Computed values

Crystal & Functional & Remark & Bond dissociation energy at 0 K [eV] \\
\hline
gas-phase dissociation AlMe2(OSiMe3) → AlMe2 + OSiMe3 & B2GP-PLYP-D3(BJ)//ωB97X-D3(BJ) & not checked against measurements & 5.94 \\
gas-phase dissociation Mg(OH)(OMe) → Mg(OH) + OCH3 & CCSD(T)//ωB97X-D3(BJ) & not checked against measurements & 4.17 \\
gas-phase dissociation SiH3(CH2tBu) → SiH3 + CH2tBu & B2GP-PLYP-D3(BJ)//ωB97X-D3(BJ) & not checked against measurements & 3.56 \\
the gas-phase dissociation Rh(MeCp)(C2H4) → Rh(C2H4) + MeCp & r2SCAN-D4//ωB97X-D3(BJ) & not checked against measurements & 3.27 \\
gas-phase dissociation GaMe(SiMe3) → Ga(SiMe3) + CH3 & B2GP-PLYP-D3(BJ)//ωB97X-D3(BJ) & not checked against measurements & 1.78 \\
the gas-phase dissociation AsH2Me → AsHMe + H & B2GP-PLYP-D3(BJ)//ωB97X-D3(BJ) & not checked against measurements & 3.00 \\
CoH2Cl → CoH2 + Cl (gas phase) & ωB97M-V//ωB97X-D3(BJ) & not checked against measurements; a ground state's spin is unsure; a species has a lower, rearranged form & 2.27 \\
gas-phase dissociation GaH2(OiPr) → GaH2 + OiPr & ωB97M-V//ωB97X-D3(BJ) & not checked against measurements & 4.03 \\